Simulation summary

Calculations on InSc3P in Pm-3m with DFT (r2SCAN) yield an average Sc Bader charge of 1.46 e, an average In Bader charge of -1.89 e and an average P Bader charge of -2.49 e.
With DFT (r2SCAN), we obtain for Al3Na4Ge3O12I in P-43n a CBM effective mass of 0.45 mₑ.
Calculations on ScCeGe in I4/mmm with DFT (r2SCAN) yield an average Ce Bader charge of 1.17 e, an average Sc Bader charge of 0.99 e and an average Ge Bader charge of -2.16 e.
Calculations on La7PdBr12 in R-3 with r2SCAN+rVV10 yield a mean atomic volume of 34.6 Å^3/atom.
With DFT (r2SCAN), we obtain for Fe3NbB2 in Cmmm a free-carrier plasma frequency of 4.07 eV, a Fermi-surface rms average of v_F of 3.16 ×10⁵ m/s, a resistivity–mean free path product (ρλ) of 10.5 ×10⁻¹⁶ Ω m², a minimum plasma frequency of 3.08 eV, a largest intraband plasma frequency of 4.80 eV and a ρ_0λ along the best axis of 8.21 ×10⁻¹⁶ Ω m².
With DFT (r2SCAN), we obtain for Ca2Cu5Al12 in R-3m a product of resistivity and electron mean free path along the least favourable axis of 23.9 ×10⁻¹⁶ Ω m².
Calculations on Bi3Pt2 in R-3c with r2SCAN+rVV10 yield an ε_2^inter(0.5 eV) of 93, an ε_2^inter(0.75 eV) of 73, an ε_2^inter(1 eV) of 56, an ε_2^inter(1.25 eV) of 42, an ε_2^inter(1.5 eV) of 38 and an ε_2^inter(2 eV) of 23.
With DFT (r2SCAN), we obtain for Zn3Y2Ba in P4/mmm a Bader volume averaged over Ba sites of 29.4 Å³, a Bader volume averaged over Y sites of 18.0 Å³ and a Bader volume averaged over Zn sites of 29.5 Å³.
With DFT (r2SCAN), we obtain for Fe2ZrAl in Fm-3m a CIE L* of 73, an a* of 6, a b* of -5 and a chroma C* of 7.
Calculations on WLiCl6 in P1 with r2SCAN+U+rVV10 yield a bulk modulus of 15 GPa.
Calculations on Pt8Ru2Ni in C2/m with DFT (r2SCAN) yield a Ni-projected spin moment magnitude from a calculation with spin-orbit coupling of 1.03 μB, a Ru-projected spin moment magnitude from a calculation with spin-orbit coupling of 0.65 μB, a Pt-projected spin moment magnitude from a calculation with spin-orbit coupling of 0.14 μB and a net μ_spin (SOC) of 3.36 μB per formula unit.
Calculations on TiNb4Ge3 in I4/mcm with DFT (r2SCAN) yield a shortest Ge–Ge distance of 2.53 Å, a shortest Ti–Ti distance of 2.53 Å, a nearest-neighbour Ti–Ge distance of 2.64 Å and a nearest-neighbour Nb–Ge distance of 2.70 Å.
With DFT (r2SCAN), we obtain for GaNi4Sr2Ge3 in P-4m2 a CIE L* of 80, an a* of 1, a b* of 15 and a chroma C* of 15.
With DFT (r2SCAN), we obtain for Al3MoSc4 in I4/mmm a small-sphere absorption in water over the 400–700 nm range of 10 μm²/μm³ and a small-sphere absorption in water over the 700–1350 nm range of 5.6 μm²/μm³.
With DFT (r2SCAN), we obtain for GaIrLa2 in P2_1/m a reflectance dip wavelength of 490 nm and a R at the reflectance dip of 42 %.
With r2SCAN+U, we obtain for ReCe4Br5 in C2/m a magnetization M of 0.48 μB/atom.
Calculations on HfTiNi2 in P21/m with DFT (r2SCAN) yield a nearest-neighbour Ti–Ni distance of 2.48 Å and a nearest-neighbour Hf–Ni distance of 2.66 Å.
Calculations on Sc3AgGa in Cmcm with DFT (r2SCAN) yield a D(E_F) of 0.64 per eV per atom.
Calculations on Bi2Ag9Sr in R-3m with DFT (r2SCAN) yield a density of states at the Fermi level with spin-orbit coupling of 0.42 per eV per atom.
Calculations on Ga5CoSc3 in P-62m with DFT (r2SCAN) yield a reflectance dip wavelength of 480 nm and a R at the reflectance dip of 48 %.
With r2SCAN shifted to the HSE06 gap + spin-orbit coupling, we obtain for Ti6Bi7YO24 in P1 a static index of refraction (electronic only) of 2.37, a clamped-ion dielectric permittivity ε(∞) of 5.63, a real refractive index (589 nm) of 2.46, a Δn(λ → ∞) of 0.052, a birefringence Δn at 589 nm of 0.062 and a constringence of 21.
With r2SCAN+U, we obtain for Co3CrP4O16 in Pm an elastic stiffness constant C11 of 153 GPa, an elastic stiffness constant C12 of 13.4 GPa, an elastic stiffness constant C13 of 71.3 GPa, an elastic stiffness constant C22 of 137 GPa, an elastic stiffness constant C23 of 7.0 GPa and an elastic stiffness constant C33 of 185 GPa.
Calculations on CrBiGeO6 in P4_2nm with r2SCAN+U yield a Cr-projected spin moment magnitude from a calculation with spin-orbit coupling of 2.40 μB.
With DFT (r2SCAN), we obtain for CoRa3N3 in P6_3/m a number of electrons in occupied 3d states per Co atom of 7.2, an E_F-referenced center of mass of the occupied Co 3d partial DOS of -3.77 eV, a number of electrons in occupied 2p states per N atom of 4.4 and an E_F-referenced center of mass of the occupied N 2p partial DOS of -2.83 eV.